DFT results

Formula; Symmetry; System; Functional; Result
C2HgPbTi4; P-6m2; -0.5% biaxial strain in the (11-20) plane; MACE-MPA-0 (machine-learned potential); "strain energy E_s 0.633 meV/atom; mean in-plane stress (negative in compression) -1.324 GPa"
CuAu-ordered AsGa2Sb; P-4m2; +1.2% biaxial strain in the (001) plane; MACE-MPA-0 (machine-learned potential); "strain energy E_s 1.623 meV/atom; mean in-plane stress (negative in compression) 0.800 GPa"
Ag5Cu2In3; Pm; -3% biaxial strain in the (001) plane; MACE-MPA-0 (machine-learned potential); "strain energy E_s 6.942 meV/atom; mean in-plane stress (negative in compression) -1.752 GPa"
Co6NbTa; P4/mmm; +5.4% shear strain between [110] and [001]; SevenNet-0 (machine-learned potential); "strain energy E_s 9.068 meV/atom; σ_shear 4.466 GPa"